Simulation summary

## La2CaB10O19 (space group C2, No. 5)
r2SCAN results
stiffness coefficient c11: 217 GPa
stiffness coefficient c12: 66.8 GPa
stiffness coefficient c13: 70.4 GPa
stiffness coefficient c22: 253 GPa
stiffness coefficient c23: 53.2 GPa
stiffness coefficient c33: 229 GPa

## C10H18MnN4O10 (space group C2/m)
r²SCAN+U+rVV10 results
remark: elastically unstable
stiffness coefficient c11: 144 GPa
stiffness coefficient c12: 22.6 GPa
stiffness coefficient c13: 22.0 GPa
stiffness coefficient c22: 30.7 GPa
stiffness coefficient c23: 8.1 GPa
stiffness coefficient c33: 56.7 GPa

## InZn10Ca (space group Pmmm, No. 47)
r2SCAN results
stiffness coefficient c11: 162 GPa
stiffness coefficient c12: 36.6 GPa
stiffness coefficient c13: 31.6 GPa
stiffness coefficient c22: 108 GPa
stiffness coefficient c23: 54.9 GPa
stiffness coefficient c33: 110 GPa

## Ga3RhLa3Si2 (space group P-62m, No. 189)
r2SCAN results
stiffness coefficient c11: 104 GPa
stiffness coefficient c12: 54.5 GPa
stiffness coefficient c13: 58.3 GPa
stiffness coefficient c33: 162 GPa
stiffness coefficient c44: 66.6 GPa

## Co3Sc2Si5 (space group C2/c, No. 15)
r2SCAN results
stiffness coefficient c44: 93.3 GPa
stiffness coefficient c55: 88.1 GPa
stiffness coefficient c66: 105 GPa
stiffness coefficient c15: 6.7 GPa
stiffness coefficient c25: 5.3 GPa
stiffness coefficient c35: -3.9 GPa

## Mn2N (space group C2/m, No. 12)
r2SCAN results
stiffness coefficient c44: 83.7 GPa
stiffness coefficient c55: 90.8 GPa
stiffness coefficient c66: 99.9 GPa
stiffness coefficient c15: -26.0 GPa
stiffness coefficient c25: 6.6 GPa
stiffness coefficient c35: -14.7 GPa

## Al16Os7Ti6 (space group Fm-3m, No. 225)
r2SCAN results
stiffness coefficient c11: 231 GPa
stiffness coefficient c12: 132 GPa
stiffness coefficient c44: 111 GPa

## ScZr12Al3 (space group P4/mmm)
r2SCAN results
stiffness coefficient c11: 138 GPa
stiffness coefficient c12: 74.6 GPa
stiffness coefficient c13: 73.9 GPa
stiffness coefficient c33: 139 GPa
stiffness coefficient c44: 65.5 GPa
stiffness coefficient c66: 65.4 GPa